Calculated properties

RPBE//rev-vdW-DF2 run on H atom transfer from adsorbed CNH to the Si-terminated C54-TiSi₂(111) surface, leaving CN* (remark: the surface itself rearranges) finished: transition-state energy relative to the adsorbed reactant = 0.96 eV
optB88-vdW//rev-vdW-DF2 run on SiH₂I₂(ads) → SiHI₂(ads) + H(ads) on Ni-terminated δ-Ni₂Si(100) (axes b < a < c) (remark: the same calculation in rev-vdW-DF2 missed its lab check; an adsorbate has partly split; it probably has a faster way to split) finished: transition-state energy relative to the adsorbed reactant = 0.24 eV
r2SCAN+rVV10//rev-vdW-DF2 run on reaction Mo(OH)* → Mo* + OH* on Mo/Si-terminated tetragonal MoSi2(110) (remark: the same calculation in rev-vdW-DF2 missed its lab check) finished: transition-state energy relative to the adsorbed reactant = 0.85 eV
optB88-vdW//rev-vdW-DF2 run on reaction Mo(N(CH3)2)4(NH2)* → Mo(HN(CH3)2)(N(CH3)2)3(NH)* on Mo/N-terminated β-Mo2N(001) (remark: the same calculation in rev-vdW-DF2 missed its lab check) finished: transition-state energy relative to the adsorbed reactant = 1.25 eV
RPBE//rev-vdW-DF2 run on splitting of chemisorbed CHCHC into adsorbed CHCC and a hydrogen adatom on Al-terminated Al₃Ta(110) finished: transition-state energy relative to the adsorbed reactant = 1.72 eV
r2SCAN+rVV10//rev-vdW-DF2 run on the reaction Al(C2H5)I2* → Al(C2H5)I* + I* on Al/Sc-terminated Al3Sc(111) (remark: the same calculation in rev-vdW-DF2 missed its lab check) finished: transition-state energy relative to the adsorbed reactant = 0.16 eV, saddle-point energy with respect to the gaseous reactant = -2.25 eV
r2SCAN+rVV10//rev-vdW-DF2 run on MoOF₃* → MoOF₂* + F* on Mo(321) (remark: the same calculation in rev-vdW-DF2 missed its lab check) finished: transition-state energy relative to the adsorbed reactant = 0.05 eV
rev-vdW-DF2 run on the reaction Al(Me-amd)(CH3)2* → Al(Me-amd)(CH3)* + CH3* on Ru(10-11), Me-amd: N,N'-dimethylacetamidinate (remark: this method missed its lab check; the saddle is mainly another motion than the bond's breaking) finished: transition-state energy relative to the adsorbed reactant = 0.06 eV, saddle-point energy with respect to the gaseous reactant = -3.05 eV
r2SCAN+rVV10//rev-vdW-DF2 run on reaction cyclo[CH(Si)CHCHCHCH]* → (Cp)* + Si* on Sc/Si-terminated ScSi(010) (axes c < a < b) (remark: the same calculation in rev-vdW-DF2 missed its lab check; the saddle has no imaginary mode on a rigid slab) finished: transition-state energy relative to the adsorbed reactant = 0.25 eV
r2SCAN+rVV10//rev-vdW-DF2 run on splitting of chemisorbed Al(CH₃)₂Cl₂ into adsorbed Al(CH₃)₂Cl and a chlorine adatom on Al-terminated RuAl(100) (remark: the same calculation in rev-vdW-DF2 missed its lab check) finished: transition-state energy relative to the adsorbed reactant = 0.14 eV
RPBE//rev-vdW-DF2 run on AlHF₂* dissociation to AlHF* + F* on the IrAl(110) surface exposing both Al and Ir (remark: a bond is so stretched that an adsorbate may be little more than its pieces; the saddle has no imaginary mode on a rigid slab) finished: transition-state energy relative to the adsorbed reactant = 1.20 eV
r2SCAN+rVV10//rev-vdW-DF2 run on (CH₃)₂NNH₂* dissociation to CH₃N(CH₃)NH* + H* on the TiN(100) surface exposing both N and Ti (remark: the same calculation in rev-vdW-DF2 missed its lab check) finished: transition-state energy relative to the adsorbed reactant = 0.67 eV, saddle-point energy with respect to the gaseous reactant = -0.63 eV